Computed values

r²SCAN run on trigonal Cm2CF2 (space group P-3m1, #164) finished: valence-band separation E_v1 − E_v2 within the VBM spin channel = 0.02 eV
r²SCAN+U run on MgV2O4 (space group P1) finished: μ_0M = 0.16 T
r²SCAN run on orthorhombic Ti6NbIr5 (space group Immm, #71) finished: EFG tensor eigenvalue V_zz for Nb = 2.48 ×10²¹ V/m², η_Q(Nb) = 0.72, unsigned quadrupole coupling constant (QCC) of Nb = 19.2 MHz, highest nuclear quadrupole resonance frequency of niobium = 3.06 MHz
r²SCAN run on MgPt2Zn5 (space group Immm) finished: density of states at the Fermi energy = 0.29 per eV per atom